Simulation summary

* Ir(111) surface with a 1/4 ML (2×2) oxygen overlayer in fcc hollow sites, C atom (in C10H10Co2O4; bonded to O and 2 Co, and to Ir of the surface) of reacted dicobalt hexacarbonyl tert-butylacetylene (split into C10H10Co2O4 (on Ir), CO (on Ir and O) and CO2 (with O from the slab, with no bond to the surface)), adsorbed at a surface density of 0.98 × 10¹⁴ per cm²: RPBE ΔSCF on r2SCAN+rVV10 geometries (remark: not checked against measurements; other products may be lower) core-level C 1s binding-energy shift (relative to C bonded to O and Co in gaseous CCTBA, after adding the adsorbate-free surface's work function) -1.99 eV
* bare Ru(0001), C atom (bonded to H, 2 C and Ru, and to 2 Ru of the surface) of intact adsorbed (benzene)(1,3-cyclohexadiene)ruthenium, coverage 0.99 per nm²: r2SCAN ΔSCF on r2SCAN+rVV10 geometries (remark: not checked against measurements; partly dissociated, with a bond stretched by over 18%; at best metastable, as a reacted form is lower) core-level C 1s binding-energy shift (relative to C bonded to H, 2 C and Ru in gaseous Ru(C6H6)(chd), 1.42, 1.43 and 2.13 Å from its heavy neighbours, after adding the adsorbate-free surface's work function) 0.00 eV, initial-state part of the C 1s shift (relative to C bonded to H, 2 C and Ru in gaseous Ru(C6H6)(chd), 1.42, 1.43 and 2.13 Å from its heavy neighbours, after adding the adsorbate-free surface's work function) 2.70 eV, final-state (screening) part of the C 1s shift (relative to C bonded to H, 2 C and Ru in gaseous Ru(C6H6)(chd), 1.42, 1.43 and 2.13 Å from its heavy neighbours, after adding the adsorbate-free surface's work function) -2.70 eV
* Mo(110)-(2×1) with 0.5 ML of O in threefold hollow sites, C atom (in C2H5; bonded to 3 H and C) of reacted AlEt3 (split into C4H10Al (on O) and C2H5 (on Mo)), adsorbed at a surface density of 0.89 × 10¹⁴ per cm²: RPBE ΔSCF on r2SCAN+rVV10 geometries (remark: not checked against measurements; other products may be lower) core-level C 1s binding-energy shift (relative to C bonded to 3 H and C in gaseous AlEt3, after adding the adsorbate-free surface's work function) -1.18 eV
* α-cristobalite SiO2(101) with 4.9 single silanols per nm², C atom (in C10H11HfO; bonded to H, 2 C and Hf; one of 10 alike) of the adsorbed product of the step O-Hf(C5H5)2Cl* + H2O → O-Hf(C5H5)2(OH)* + HCl (earlier: HfCp2Cl2 binds at O-H and loses Cl as HCl), coverage 0.61 per nm²: PBEsol ΔSCF on r2SCAN+rVV10 geometries (remark: not checked against measurements; the product may have lower forms) core-level C 1s binding-energy shift (relative to C bonded to H, 2 C and Hf in gaseous HfCp2Cl2) -0.26 eV
* β-Si$_3$N$_4$, complex formed by C incorporated on the N sublattice and C incorporated on the Si sublattice, charge -1, on the N site with 3 Si at 1.73 to 1.74 Å, atom: C with 1 C at 1.37 Å and 2 N at 1.46 Å, part of the defect: r2SCAN ΔSCF (remark: such values missed their lab check) C 1s core-level binding energy shift relative to substitutional C on the Si site in charge state 0 -2.77 eV, initial-state contribution to the C 1s core-level shift relative to substitutional C on the Si site in charge state 0 -2.57 eV, final-state screening term in ΔE$_B$(C 1s) relative to C_Si(q = 0) -0.20 eV
* clean (0001) face of Al$_2$O$_3$ in the alpha phase, C atom (bonded to 3 H and Si; C-Si 1.85 Å) of intact adsorbed SiMe2(NMe2)2, adsorbed at a surface density of 0.73 × 10¹⁴ per cm²: PBEsol ΔSCF on r2SCAN+rVV10 geometries (remark: not checked against measurements; at best metastable, as a reacted form is lower) change in C 1s binding energy from that of C bonded to one Si and 3 H in bis(dimethylamino)dimethylsilane vapour 0.01 eV
* hydroxylated m-HfO$_2$($\bar{1}$11) slab with 2.3 singly coordinated and 2.3 bridge-bonded OH groups per nm² of surface, C atom (in C6H15O3Si; bonded to 3 H and C; one of 3 alike) of the adsorbed product of the step O-H* + Si(OEt)4 → O-Si(OEt)3* + EtOH, adsorbed at a surface density of 0.76 × 10¹⁴ per cm²: r2SCAN ΔSCF on r2SCAN+rVV10 geometries (remark: not checked against measurements; the product may have lower forms) core-level C 1s binding-energy shift (relative to C bonded to 3 H and C in gaseous Si(OEt)4) -0.72 eV, initial-state part of the C 1s shift (relative to C bonded to 3 H and C in gaseous Si(OEt)4) 0.27 eV, final-state (screening) part of the C 1s shift (relative to C bonded to 3 H and C in gaseous Si(OEt)4) -0.99 eV
* hydrogen-passivated Si(100)-2×1 surface with a single H on every dimer atom, C atom (in C2H6Ga; bonded to 3 H and Ga; one of 2 alike) of reacted GaMe3 (split into C2H6Ga (on Si) and CH3 (on Si)), adsorbed at a surface density of 0.85 × 10¹⁴ per cm²: r2SCAN ΔSCF on r2SCAN+rVV10 geometries (remark: not checked against measurements; other products may be lower) shift in carbon 1s binding energy from that of carbon bonded to 3 H and Ga in trimethylgallium vapour -1.00 eV, initial-state part of the C 1s shift (relative to C bonded to 3 H and Ga in gaseous GaMe3) 0.58 eV, final-state (screening) part of the C 1s shift (relative to C bonded to 3 H and Ga in gaseous GaMe3) -1.58 eV
* clean Rh(111), C atom (bonded to 2 H and C, and to Rh of the surface; one of 2 alike) of intact adsorbed C2H4, adsorbed at a surface density of 1.01 × 10¹⁴ per cm²: PBEsol ΔSCF on r2SCAN+rVV10 geometries (remark: not checked against measurements) ΔBE(C 1s) vs. C bonded to 2 H and C in C$_2$H$_4$(g) after adding Φ of the adsorbate-free surface -1.83 eV
* hydroxylated anatase TiO$_2$(001) surface (4.7 terminal OH/nm²), C atom (in C9H21O6Ti; bonded to 2 O and 2 C) of the adsorbed product of the step O-Ti(OiPr)3* + O3 → O-Ti(OiPr)2(OCMe2-OOOH)* (earlier: Ti(OiPr)4 binds at O-H and loses OiPr as iPrOH), adsorbed at a surface density of 0.78 × 10¹⁴ per cm²: r2SCAN ΔSCF on r2SCAN+rVV10 geometries (remark: not checked against measurements; the real surface's full reconstruction is left out; the product may have lower forms) core-level C 1s binding-energy shift (relative to C bonded to H, O and 2 C in gaseous Ti(OiPr)4) 1.26 eV, initial-state part of the C 1s shift (relative to C bonded to H, O and 2 C in gaseous Ti(OiPr)4) 2.32 eV, final-state (screening) part of the C 1s shift (relative to C bonded to H, O and 2 C in gaseous Ti(OiPr)4) -1.06 eV
* amorphous InGaZnO4 with 6.9 OH per nm², C atom (in C8H25N4Zr; bonded to 3 H and N; one of 8 alike) of reacted Zr(NMe2)4 (turned into C8H25N4Zr (with H from the slab, on Ga and O)), coverage 0.86 per nm²: r2SCAN ΔSCF on r2SCAN+rVV10 geometries (remark: not checked against measurements; one small patch, and a learned potential made the glass; the surface is metastable, as it has a lower form; other products may be lower) C 1s binding energy shift with respect to C bound to 3 H and one N in gas-phase TDMAZr -0.59 eV, initial-state effect on the C 1s XPS shift from C bound to 3 H and N in the free Zr(NMe2)4 molecule 0.40 eV, final-state (screening) part of the C 1s shift (relative to C bonded to 3 H and N in gaseous Zr(NMe2)4) -0.99 eV
* C [Fd$\bar{3}$m], complex formed by a substitutional Ge dopant and a substitutional O dopant, charge 0, atom: C with 3 C at 1.48 to 1.57 Å and 1 Ge at 2.27 Å, 2.2 Å from the defect: HSE06 ΔSCF on r2SCAN geometries (remark: such values missed their lab check) C 1s core-level shift (CLS) referenced to the ideal bulk crystal -2.62 eV